Computed values

isolated slab with 8 metal-atom layers built from bulk P42/nmc Hf0.5Zr0.5O2 in the (112) orientation, Miller indices referred to a 3.6 × 3.6 × 5.2 Å cell, alternating Hf and Zr planes, 3 O adsorbed as peroxide per 37 Å² cell on each surface by r²SCAN+rVV10 (remark: not checked against measurements) -> surface stress component parallel to the 5.06 Å lattice vector (positive = tensile) -1.22 N/m, surface stress perpendicular to the 5.06 Å cell edge (tensile positive) 3.49 N/m, absolute shear surface stress along the 5.06 Å lattice vector 0.25 N/m
a free-standing (001) film of 6 cation layers cut from antipolar orthorhombic (Pbca) HfO2, indexed on a 10.0 × 5.2 × 5.0 Å cell, at -3% biaxial strain, bare by r²SCAN+rVV10 (remark: not checked against measurements; it may have no barrier to the lower form; only metastable) -> surface stress component parallel to the 5.06 Å lattice vector (positive = tensile) 3.86 N/m, surface stress perpendicular to the 5.06 Å cell edge (tensile positive) 3.77 N/m, absolute shear surface stress along the 5.06 Å lattice vector 0.01 N/m